Task: estimate the r2SCAN ΔSCF on r2SCAN+rVV10 geometries result for a surface Ge atom (bonded to H and 2 Ge, and to F of the adsorbate; 0.1 Å above the adsorbate-free surface's top heavy atom; one of 2 alike) beside reacted XeF2 (split into Xe (with no bond to the surface) and 2 × F (on Ge)) on H-covered Ge(100)-p(2×1) with all dimers doubly occupied (one H per dimer Ge) (coverage 0.78 per nm²) (remark: its lab check passed, but had no case like this; a 3p hole stands in for the 3d one; other products may be lower).
Answer: binding energy E_b of the germanium 3d5/2 level with respect to the vacuum level of the surface without adsorbates (calibrated to one measured line) 34.53 eV, germanium 3d5/2 core-electron binding energy shift (ΔCEBE) from the same level in the substrate 0.87 eV, Ge 3d5/2 XPS shift due to initial-state effects, measured from the substrate's own peak 0.33 eV and Ge 3d5/2 core-level shift from the substrate line (final-state part only) 0.54 eV

Task: estimate the HSE06 ΔSCF on r2SCAN+rVV10 geometries result for a surface Ge atom (bonded to 3 Si, and to C of the adsorbate; 2.0 Å below the adsorbate-free surface's top heavy atom) beside reacted AlMe2(OiPr) (split into C4H10AlClO (with Cl from the slab, with no bond to the surface) and CH3 (on Ge)) on Si0.5Ge0.5(100)-(2×1):Cl with one Cl per dimer atom (coverage 0.82 per nm²) (remark: its lab check passed, but had no case like this; one random arrangement of the alloy; a 3p hole stands in for the 3d one; other products may be lower).
Answer: binding energy E_b of the germanium 3d5/2 level with respect to the vacuum level of the surface without adsorbates (calibrated to one measured line) 35.19 eV and germanium 3d5/2 core-electron binding energy shift (ΔCEBE) from the same level in the substrate 0.08 eV